First-principles data

At the DFT-PBEsol level, scandium-doped HfO$_2$ in the polar Pca2_1 phase, Sc on 6.25% of cation sites with compensating V_O on 1.56% of O sites ((111) film, in-plane biaxial strain 0%, a single quasi-random Hf$_{30}$Sc$_2$O$_{63}$ configuration) (remark: not checked against measurements) shows an orientationally averaged static dielectric constant, clamped cell of 22.1, an ε$_⊥$ (static, normal to the film plane, fixed strain) of 21.9, a mean electronic dielectric constant of 5.10, an ε$_{11}$^S (static, a = long axis) of 19.8, a b-axis static k value at fixed strain of 23.9 and a clamped static relative permittivity along the polar axis c of 22.8.
At the DFT (LDA) level, ZrO$_2$ with the monoclinic P21/c structure and dual cation substitution by La (6.25%) and Nb (6.25%) (in-plane lattice fixed to the polar phase's (001) plane at -2% biaxial strain, most stable orientation of this phase, one Zr$_{28}$La$_2$Nb$_2$O$_{64}$ special quasirandom structure) (remark: not checked against measurements) shows an orientationally averaged static dielectric constant, clamped cell of 20.0, a static ε^S$_{33}$ in the film frame, long axis along the normal and twofold axis in the plane of 16.8, a mean electronic dielectric constant of 5.44, a minimum principal value of the static relative permittivity tensor at fixed strain of 16.6, an intermediate principal component of the static permittivity tensor (clamped) of 21.0 and an ε$_{max}$^S (static, largest principal value) of 22.4.
At the r2SCAN+rVV10 level, calcium-doped Hf$_{0.5}$Zr$_{0.5}$O$_2$ in the polar Pca2_1 phase, Ca on 3.12% of cation sites with compensating V_O on 1.56% of O sites ((001) film, in-plane biaxial strain +2%, a single quasi-random Zr$_{16}$Hf$_{15}$CaO$_{63}$ configuration) (remark: not checked against measurements) shows an orientationally averaged static dielectric constant, clamped cell of 25.4, an ε$_⊥$ (static, normal to the film plane, fixed strain) of 26.6, a mean electronic dielectric constant of 4.83, an ε$_{11}$^S (static, a = long axis) of 21.3, a b-axis static k value at fixed strain of 28.2 and a clamped static relative permittivity along the polar axis c of 26.6.
According to r2SCAN+rVV10, Pca2₁ HfO$_2$ with Ce on 12.5% of cation sites, the dopants filling neighbouring cation planes one after another along a (Hf$_{28}$Ce$_4$O$_{64}$ cell at its equilibrium lattice parameters) has an orientationally averaged static dielectric constant, clamped cell of 23.4, an ε$_{11}$^S (static, a = long axis) of 20.6, a b-axis static k value at fixed strain of 24.9 and a clamped static relative permittivity along the polar axis c of 24.8.
At the DFT-PBEsol level, rutile-type TiO$_2$ ((101) film strained 50% of the way to the lattice of SnO2, space group P1, the ideal rutile cell's axes, single domain at 0 K and fixed strain) (remark: the same calculation in r2SCAN+rVV10 missed its lab check; undoped rutile TiO2 comes out much too soft) shows a ⟨ε$_s$⟩ of 244, a zero-frequency dielectric constant for E ⊥ film plane of 257, an ε$_s$ along a of 158, a static dielectric tensor component ε$_{bb}$ of 141 and a c-axis static κ of 433.
According to DFT-HSE06, La,Ce-codoped polar orthorhombic (Pca2_1) HfO$_2$ with La on 12.5% and Ce on 6.25% of the cation sites and compensating vacancies on 3.12% of the O sites (fully relaxed, single Hf$_{26}$La$_4$Ce$_2$O$_{62}$ SQS) (remark: the polar phase is strongly distorted) has an orientationally averaged static dielectric constant, clamped cell of 25.5, an ε$_{11}$^S (static, a = long axis) of 22.0, a b-axis static k value at fixed strain of 26.1 and a clamped static relative permittivity along the polar axis c of 28.3.
According to DFT (LDA), monoclinic P21/c Hf$_{0.5}$Zr$_{0.5}$O$_2$ with 12.5% cation-site La doping and 3.12% of O sites vacant for charge compensation (in-plane lattice fixed to the polar phase's (001) plane at 0% biaxial strain, most stable orientation of this phase, one Hf$_{14}$Zr$_{14}$La$_4$O$_{62}$ special quasirandom structure) (remark: not checked against measurements) has an orientationally averaged static dielectric constant, clamped cell of 19.2, a static ε^S$_{33}$ in the film frame, long axis along the normal and twofold axis in the plane of 16.8, a mean electronic dielectric constant of 5.07, a minimum principal value of the static relative permittivity tensor at fixed strain of 16.7, an intermediate principal component of the static permittivity tensor (clamped) of 19.9 and an ε$_{max}$^S (static, largest principal value) of 20.9.
According to r2SCAN+rVV10, HfO$_2$ (T phase, P42/nmc symmetry) (lattice-matched to the polar phase's (101) plane under +2% biaxial strain, in its own preferred orientation by energy) (remark: this method missed its lab check; the tetragonal cell is distorted, and is tetragonal only on average) has an orientationally averaged static dielectric constant, clamped cell of 35.1, a clamped out-of-plane static dielectric constant, with the fourfold axis tilted about 45° from the normal of 29.8, a minimum principal value of the static relative permittivity tensor at fixed strain of 17.9, an intermediate principal component of the static permittivity tensor (clamped) of 40.4 and an ε$_{max}$^S (static, largest principal value) of 46.9.
According to DFT-PBEsol, LaScO$_3$ crystallized in a perovskite lattice (pseudomorphic (001) layer, in-plane strain ε$_{xx}$ = ε$_{yy}$ = -1%, P21/m, pseudocubic axes b ≥ a, one domain, constant-strain conditions at 0 K) (remark: not checked against measurements) has a ⟨ε$_s$⟩ of 30.4, a zero-frequency dielectric constant for E ⊥ film plane of 32.5, an ε$_s$ along a of 28.3, a static dielectric tensor component ε$_{bb}$ of 30.5 and a c-axis static κ of 32.5.
According to DFT-PBEsol, HfO$_2$, tetragonal, S.G. P42/nmc, 6.25% of cation sites occupied by Ce (in-plane lattice fixed to the polar phase's (111) plane at +3% biaxial strain, most stable orientation of this phase, one Hf$_{30}$Ce$_2$O$_{64}$ special quasirandom structure) (remark: the same calculation in r2SCAN+rVV10 missed its lab check; the tetragonal cell is distorted, and is tetragonal only on average) has an orientationally averaged static dielectric constant, clamped cell of 26.2, a clamped out-of-plane static dielectric constant, with the fourfold axis tilted about 55° from the normal of 24.3, a minimum principal value of the static relative permittivity tensor at fixed strain of 20.6, an intermediate principal component of the static permittivity tensor (clamped) of 28.2 and an ε$_{max}$^S (static, largest principal value) of 29.7.
According to DFT-PBEsol, Ba-substituted perovskite SrTiO$_3$ (4 Ba on Sr sites per 8 formula units) (one quasi-random cell, (001) film at 0% biaxial strain, space group Cc, pseudocubic axes a ≤ b, single domain at 0 K and fixed strain) (remark: the same calculation in r2SCAN+rVV10 missed its lab check; functionals disagree over twofold along one direction; for one orientation of the dopants; the cell is polar, so this may be a frozen ferroelectric's response; omits the quantum motion that keeps real SrTiO3 non-polar) has a ⟨ε$_s$⟩ of 114, a zero-frequency dielectric constant for E ⊥ film plane of 107, an ε$_s$ along a of 117, a static dielectric tensor component ε$_{bb}$ of 117 and a c-axis static κ of 107.
At the DFT (LDA) level, ZrO$_2$ in the tetragonal P42/nmc structure with Be replacing 3.12% of the cations, charge-balanced by vacancies on 1.56% of the O sites (in-plane lattice fixed to the polar phase's (001) plane at +2% biaxial strain, most stable orientation of this phase, one Zr$_{31}$BeO$_{63}$ special quasirandom structure) (remark: the same calculation in r2SCAN+rVV10 missed its lab check; the tetragonal cell is distorted, and is tetragonal only on average) shows an orientationally averaged static dielectric constant, clamped cell of 30.5, a static permittivity normal to the film at fixed strain, with its fourfold axis in the film's plane of 35.1, a minimum principal value of the static relative permittivity tensor at fixed strain of 18.3, an intermediate principal component of the static permittivity tensor (clamped) of 34.4 and an ε$_{max}$^S (static, largest principal value) of 39.0.
According to r2SCAN+rVV10, P42/nmc Hf$_{0.5}$Zr$_{0.5}$O$_2$ containing 6.25 cation% Ga, 6.25 cation% Sc and compensating vacancies on 3.12% of O sites (fully relaxed, single Hf$_{14}$Zr$_{14}$Ga$_2$Sc$_2$O$_{62}$ SQS) (remark: this method missed its lab check) has an orientationally averaged static dielectric constant, clamped cell of 30.1, a minimum principal value of the static relative permittivity tensor at fixed strain of 26.1, an intermediate principal component of the static permittivity tensor (clamped) of 30.8 and an ε$_{max}$^S (static, largest principal value) of 33.4.
According to DFT-r2SCAN, N-doped monoclinic ZrO$_2$ (P21/c) with N on 3.12% of anion sites and charge-compensating vacancies on 1.56% of O sites (in its most stable orientation for a coherent match to the (111) plane of the polar polymorph under -2% biaxial strain, Zr$_{32}$O$_{61}$N$_2$ supercell) (remark: not checked against measurements; the monoclinic phase is strongly distorted) has an orientationally averaged static dielectric constant, clamped cell of 23.0, a clamped out-of-plane static permittivity, long axis ≈55° and twofold axis ≈55° from the film normal, normal within its acute angle of 23.2, a mean electronic dielectric constant of 4.95, a minimum principal value of the static relative permittivity tensor at fixed strain of 17.5, an intermediate principal component of the static permittivity tensor (clamped) of 23.2 and an ε$_{max}$^S (static, largest principal value) of 28.1.
According to DFT-r2SCAN, ZrO$_2$ with the monoclinic P21/c structure and dual cation substitution by Zn (3.12%) and Mo (3.12%) (fully relaxed, single Zr$_{30}$ZnMoO$_{64}$ SQS) has an orientationally averaged static dielectric constant, clamped cell of 21.1, a minimum principal value of the static relative permittivity tensor at fixed strain of 17.3, an intermediate principal component of the static permittivity tensor (clamped) of 22.1 and an ε$_{max}$^S (static, largest principal value) of 23.9.
At the DFT (LDA) level, B1 MgO with 4 substitutional Be on the Mg sublattice per 16-formula-unit supercell (one quasi-random cell, (001) film clamped to the lattice of TiN, space group P1, pseudocubic axes a ≤ b, single domain at 0 K and fixed strain) (remark: the same calculation in r2SCAN+rVV10 missed its lab check; r2SCAN+rVV10 misses the rise in permittivity seen in real (Be,Mg)O films) shows a ⟨ε$_s$⟩ of 9.97, a zero-frequency dielectric constant for E ⊥ film plane of 9.25, an ε$_s$ along a of 10.1, a static dielectric tensor component ε$_{bb}$ of 10.5 and a c-axis static κ of 9.29.